Task: estimate the r2SCAN meta-GGA result for monoclinic BiGaO3 in Pc.
Answer: density 7.07 g/cm3, decomposition energy (negative if stable) 47 meV per atom and energy of cohesion 4.38 eV/atom